Computed values

InGaZnO4 in a low-density amorphous state at 5.24 g/cm³, O atom (bonded to 1 In, 1 Ga and 2 Zn; 3.52 Å from the defect) at an O vacancy holding one H (charge +1; as H on metal; the missing O was bonded to 1 In, 1 Ga and 1 Zn; nearest metals In at 2.1 Å, Zn at 2.4 Å, Ga at 3.3 Å, In at 3.5 Å and Zn at 3.7 Å) | HSE06 on r²SCAN geometries (remark: such values missed their lab check; a learned potential made the glass; includes a lasting rearrangement of the glass) | C_Q(¹⁷O) 2.73 MHz